Simulation summary

Crystal & Symmetry & System & Functional & Result \\
\hline
Au1 Cs1 H2 & P4/mmm & - & DFT (r2SCAN) & computed band-gap energy 2.42 eV \\
La2MgGe2 & P4/mbm & - & DFT (r2SCAN) & volume 26.1 Å³/atom \\
Ba1 Be6 Ni12 & R-3m & - & DFT (r2SCAN) & total magnetic moment per atom 0.00 μB per atom \\
Ta6C2N & P-31m & - & DFT (r2SCAN) & volumetric mass density 15.26 g/cc; cohesive energy of the solid 8.33 eV/atom; electronic density of states at the Fermi level N(EF) 0.277 per eV per atom \\
Pd3 Rb2 Sb1 & R-3m & (10-11) slab, alternative slab cut & DFT (r2SCAN) & surface formation energy 0.40 J/m² \\
N2 Na1 Re1 & P6_3/mmc & - & DFT (r2SCAN) & volumetric mass density 9.32 g/cc; energy above the convex hull of competing phases 22 meV per atom; cohesive energy of the solid 5.02 eV/atom \\
L12 CrCo3 & Pm-3m & (110) slab & DFT (PBE) & surface formation energy 2.76 J/m² \\
Co2 Ga1 La2 & C2/c & - & DFT (r2SCAN) & heat of formation -0.19 eV/atom \\
Rb3FeO4 & Fmm2 & - & r2SCAN+U & computed minimum direct band gap 1.07 eV \\
Al1 Be4 Ni1 & P6_3mc & - & DFT (r2SCAN) & total magnetic moment per atom 0.00 μB per atom \\
Rh2 Te4 Ti1 & C2/m & - & r2SCAN+rVV10 & total magnetic moment per atom 0.00 μB per atom \\
Ir1 Zr1 & Pm-3m & - & DFT (r2SCAN) & heat of formation -0.84 eV/atom \\